Simulation summary

orthorhombic SrCuTiSe3 (#63); r2SCAN; Bader volume averaged over Sr sites: 18.8 Å^3; Bader volume averaged over Cu sites: 13.2 Å^3; Bader volume averaged over Ti sites: 11.1 Å^3; Bader volume averaged over Se sites: 29.3 Å^3